2H-lead iodide, (0001) plane strained biaxially by -3.6%; MS2; conduction-band effective mass: 0.33 mₑ